Calculated properties

compound & space group & system & functional & remark & surface formation energy [J/m²] \\
\hline
Sc$_{2}$Al$_{3}$Ge$_{2}$ & C2/m & (100) facet, 14.4 Å film & PBEsol & - & 1.3 \\
MoIr$_{8}$ & I4/mmm & (100) facet, 4.1 Å film & r²SCAN & - & 3.1 \\
Ag$_{3}$CuAl$_{3}$ & I4mm & (110) facet, 6.3 Å film & HISS & doubtful: it includes the strain energy of another functional's geometry & 1.0 \\
Co2PtNi8 & C2/m & (001) surface, 5.4 Å film & PBEsol & - & 2.9 \\
Ca$_{2}$MgWN$_{4}$ & Pmn2$_{1}$ & (010) facet, 12.8 Å film & PBEsol & - & 0.9 \\
MgHfN2 & R-3m & (10-10) surface, 4.6 Å film & GAM & doubtful: it includes the strain energy of another functional's geometry & 2.7 \\
ScSnO2 & R-3m & (11-20) surface, 6.4 Å film & HSE06 & doubtful: it includes the strain energy of another functional's geometry & 1.0 \\
ordered ZrNi$_{2}$In$_{0.5}$Ga$_{0.5}$ & P$\bar{3}$m1 & (11$\bar{2}$0) facet, 10.4 Å film & MACE-MPA-0 (machine-learned potential) & - & 1.6 \\
Sr2UCu2S5 & C2/m & (010) surface, 7.8 Å film & r²SCAN & - & 0.8 \\
Ca$_{3}$Mg$_{4}$ & I4/mmm & (101) facet, 7.4 Å film & SevenNet-l3i5 (machine-learned potential) & - & 0.4 \\
Sn2OFBr & Cmme & (110) surface, 10.3 Å film & MS-B86bl & doubtful: it includes the strain energy of another functional's geometry & 0.1 \\
CePdP & P6$_{3}$/mmc & (11$\bar{2}$0) facet, 4.1 Å film & PBEsol & - & 1.5 \\